Calculated properties

We ran BLYP on AlB2GaP4 in Pm, no. 6 (-2.4% biaxial strain parallel to (100)) and found that its atomic volume is 16 Å^3/atom.
We ran r²SCANh on Be3Mg3Se4Te2 in P3m1, no. 156 (at the lattice parameters of Cd3Be3Se4Te2) and found that its theoretical Eg^dir is 2.296 eV.
We ran hybrid DFT (HSE06) on AsCoNi in P4/nmm, no. 129 (remark: doubtful: the average over energy may be far from the value at the Fermi level itself, and can even change the other way) and found that its DOS within ~0.4 eV of EF is 0.220 states/eV per atom.
We ran DFT (r2SCAN) on MoP2 (molybdenum diphosphide) in C2/m, no. 12 (at the lattice parameters of NbP2) and found that its mean nearest-neighbour (NN) spacing is 2.467 Å and its mean distance between the molybdenum site and the 8 closest atoms is 2.594 Å.